DFT results

Co2GaHf (space group P4/mmm, No. 123) (+3% (001) biaxial strain) was studied in r2SCAN meta-GGA, where its lattice constant a equals 4.151 Å, its cell length c equals 3.134 Å, its mass per unit volume equals 11.26 g/cm3, its nearest-neighbor distance averaged over all atoms equals 2.601 Å, its shortest center-to-vertex distance in the Ga coordination polyhedron equals 2.601 Å and its maximum first-shell bond length around gallium equals 2.935 Å.
As4Se2S (space group R-3m) (at 1.5 GPa) was studied in r2SCAN+D3(BJ), where its lattice constant a equals 3.692 Å, its cell length c equals 38.14 Å, its mass per unit volume equals 5.418 g/cm3, its nearest-neighbor distance averaged over all atoms equals 2.576 Å and its d_avg (As site to first-shell neighbours) equals 2.588 Å.
chalcopyrite BCuSe2 (space group I-42d, No. 122) was studied in r2SCAN meta-GGA, where its lattice constant a equals 5.286 Å, its cell length c equals 9.673 Å, its mass per unit volume equals 5.708 g/cm3, its nearest-neighbor distance averaged over all atoms equals 2.162 Å, its shortest center-to-vertex distance in the B coordination polyhedron equals 2.090 Å and its maximum first-shell bond length around boron equals 2.090 Å.
Within HSE06 hybrid DFT, As2CuGa3Se2 (space group P-4m2, No. 115) (under 1.5 GPa) is found to have a lattice constant a of 3.963 Å, a cell length c of 11.26 Å, a mass per unit volume of 5.452 g/cm3, a nearest-neighbor distance averaged over all atoms of 2.424 Å, a shortest center-to-vertex distance in the Ga coordination polyhedron of 2.430 Å and a maximum first-shell bond length around gallium of 2.443 Å.
scheelite NbO4Y was studied in HSE06 hybrid DFT, where its lattice constant a equals 5.185 Å, its cell length c equals 10.97 Å, its mass per unit volume equals 5.535 g/cm3 and its nearest-neighbor distance averaged over all atoms equals 1.940 Å. As measured, NbO4Y (I41/a) has a = 5.16, c = 10.91 Å (scheelite) and a density of 5.7 g/cm³ (fergusonite, tetragonal, natural mineral).
Within r2SCAN meta-GGA, AsGa3Sb2 (space group P3m1, No. 156) (under 8 GPa) is found to have a lattice constant a of 4.081 Å, a cell length c of 10.01 Å, a mass per unit volume of 6.067 g/cm3, a nearest-neighbor distance averaged over all atoms of 2.466 Å, a shortest center-to-vertex distance in the As coordination polyhedron of 2.380 Å and a maximum first-shell bond length around arsenic of 2.456 Å.
Mo4Nb3W2 (space group P-3m1, No. 164) was studied in r2SCAN meta-GGA, where its lattice constant a equals 4.511 Å, its cell length c equals 8.353 Å, its mass per unit volume equals 11.62 g/cm3 and its nearest-neighbor distance averaged over all atoms equals 2.747 Å.
Within r2SCAN meta-GGA, Mg2SSe (space group R-3m) is found to have a lattice constant a of 3.768 Å, a cell length c of 18.47 Å, a mass per unit volume of 3.502 g/cm3, a nearest-neighbor distance averaged over all atoms of 2.648 Å, a shortest center-to-vertex distance in the Mg coordination polyhedron of 2.631 Å and a maximum first-shell bond length around magnesium of 2.699 Å.
Cl2GaI (space group C2/m, No. 12) (under 3 GPa) was studied in HSE06+D3, where its lattice constant a equals 11.27 Å, its lattice constant b equals 6.871 Å, its cell length c equals 7.054 Å, its mass per unit volume equals 3.906 g/cm3, its nearest-neighbor distance averaged over all atoms equals 2.245 Å and its shortest center-to-vertex distance in the I coordination polyhedron equals 2.450 Å.
scheelite CaO4W was studied in r2SCAN meta-GGA, where its lattice constant a equals 5.242 Å, its cell length c equals 11.34 Å, its mass per unit volume equals 6.136 g/cm3, its nearest-neighbor distance averaged over all atoms equals 1.897 Å, its shortest center-to-vertex distance in the O coordination polyhedron equals 1.789 Å and its maximum first-shell bond length around oxygen equals 1.789 Å. In the lab, it shows a = 5.242, c = 11.372 Å (scheelite, 298 K, X-ray diffraction) and a density of 6060 kg/m³.
InAl3N4 (space group Pm) (-1% biaxial strain in the (010) plane) was studied in r2SCAN meta-GGA, where its lattice constant a equals 5.137 Å, its lattice constant b equals 3.217 Å, its cell length c equals 5.535 Å, its mass per unit volume equals 4.571 g/cm3, its nearest-neighbor distance averaged over all atoms equals 1.901 Å and its shortest center-to-vertex distance in the N coordination polyhedron equals 1.826 Å.
defect chalcopyrite CdIn2Te4 was studied in r2SCAN meta-GGA, where its lattice constant a equals 6.362 Å, its cell length c equals 12.58 Å, its mass per unit volume equals 5.562 g/cm3, its nearest-neighbor distance averaged over all atoms equals 2.821 Å, its shortest center-to-vertex distance in the In coordination polyhedron equals 2.815 Å and its maximum first-shell bond length around indium equals 2.822 Å. Experimentally, CdIn2Te4 (I-4) has a = 6.205, c = 12.4 Å (thiogallate) and a density of 5.9 g/cm³ (defect chalcopyrite).